crystal & symmetry & functional & remark & mixing enthalpy with respect to R3m HgAsP and R3m HgSbP [meV/atom] \\
\hline
Hg3SbAs2P3 & Cm, No. 8 & optB88-vdW & doubtful: it includes the strain energy of another functional's geometry & 1.742 \\
Hg3Sb2AsP3 & Cm, No. 8 & vdW-DF3-opt2 & doubtful: it includes the strain energy of another functional's geometry & 3.673 \\